Q: What does WC give for B6P (R-3m, rhombohedral) (under biaxial strain of +2.4% in the (0001) plane) (remark: doubtful)?
A: The hole mass (harmonic mean over directions) is 0.701 m_e.